{"compound": "hexagonal ErH3O3", "space_group": "P63/m", "system": "(0001) face, 5.2 Å film", "method": "r²SCAN", "remark": "not the ground state; doubtful: the run may have ended in a false, metastable or unconverged electronic or spin state", "work function [eV]": 4.32}
{"compound": "Co2TlSe2", "space_group": "I4/mmm", "method": "BEEF-vdW", "calculated band gap [eV]": 0.00}
{"compound": "cubic Sc2Rh6B", "space_group": "Fm-3m", "system": "(111) face, 13.7 Å film", "method": "r2SCAN+SOC", "density of states within about 0.2 eV of the Fermi level [states/eV per atom]": 0.821}
{"compound": "tetragonal ordered Ta0.25Nb0.75Ru", "space_group": "P4/mmm", "system": "(110) face, 4.3 Å film", "method": "HSE", "work function [eV]": 4.43}
{"compound": "tetragonal Ta5VMo4", "space_group": "P4/mmm", "system": "(101) face, 9.4 Å film", "method": "r2SCAN+SOC", "density of states within about 0.2 eV of the Fermi level [states/eV per atom]": 0.924}
{"compound": "TiCoNi2Si2", "space_group": "P21/m", "method": "mBEEF", "calculated band gap [eV]": 0.00}
{"compound": "ULa2O6", "space_group": "P-3m1", "system": "(11-20) surface, 7.8 Å film", "method": "BLYP", "calculated smallest direct gap [eV]": 1.639}
{"compound": "ferroelectric LiNbO3", "space_group": "R3c", "system": "La substituting for Nb, 1 in 8", "measured": "undoped LiNbO3 (R3c): optical gap 3.8 eV (optical absorption)", "method": "HSE", "calculated widest gap near the Fermi level [eV]": 2.176, "calculated gap between filled and empty levels [eV]": 2.176, "net spin moment of the cell [μB]": 2, "largest spin moment on one atom [μB]": 0.622}